Calculations on breakdown of CCCCC already adsorbed on molybdenum (110) into CCCC* and adsorbed C with harmonic transition-state theory on optB88-vdW//rev-vdW-DF2 (remark: the same calculation in rev-vdW-DF2 missed its lab check on barriers) yield a log10(kf/s⁻¹) at 200 °C of 4.7, a log10(kf/s⁻¹) at 300 °C of 6.3, a log10(kf/s⁻¹) at 400 °C of 7.3 and a log10 of the reverse rate constant in s⁻¹ at 300 °C, per site at unit coverages of -0.4. With harmonic transition-state theory on optB88-vdW//rev-vdW-DF2, we obtain for the reaction BBB* → B2* + B* on Ru(0001) (remark: the same calculation in rev-vdW-DF2 missed its lab check on barriers) a log10(kf/s⁻¹) at 200 °C of 4.6, a log10(kf/s⁻¹) at 300 °C of 6.1, a log10(kf/s⁻¹) at 400 °C of 7.2 and a log10 of the reverse rate constant in s⁻¹ at 300 °C, per site at unit coverages of 8.9.